Q: What does r2SCAN meta-GGA give for a random solid solution of Hf1.25Y3.75Ge4 in Pnma (remark: The cell didn't keep the structure that is given, since it was strained by 6%, so its values are those of a distorted form)?
A: The cell volume per atom is 22.7 Å³ per atom.

Task: estimate the r2SCAN meta-GGA result for a random solid solution of MoxTa1−xB (x = 0.233) in Cmcm.
Answer: cell volume per atom 11.0 Å³ per atom

Task: estimate the r²SCAN+rVV10 result for a random solid solution of PbxNi1−xS (x = 0.75) in Fm-3m (remark: The cell didn't keep the structure that is given, since its atoms lie 0.40 Å (rms) from their sites, so its values are those of a distorted form).
Answer: cell volume per atom 23.9 Å³ per atom

Task: estimate the r2SCAN meta-GGA result for a random solid solution of CoxMn1−xSi (x = 0.5) in P2_13.
Answer: cell volume per atom 11.1 Å³ per atom